First-principles data

Q: What does DFT-r2SCAN give for an In atom (neighbours O at 2.12, 2.15, 2.16 and 2.25 Å; H at 1.86 Å; nearest metal Zn at 2.97 Å; 1.86 Å from the defect) at an O vacancy holding one H (charge +1; as H on metal; the missing O was bonded to 2 In and 1 Zn; nearest metals In at 2.0 Å, In at 2.1 Å, Zn at 2.2 Å, Zn at 3.1 Å and Ga at 3.2 Å) in InGaZnO₄ in a low-density amorphous state at 5.24 g/cm³ (remark: such values missed their lab check, which had only other elements; a learned potential made the glass)?
A: The quadrupole coupling C_Q of ¹¹⁵In is 222 MHz and the field-gradient asymmetry η is 0.21.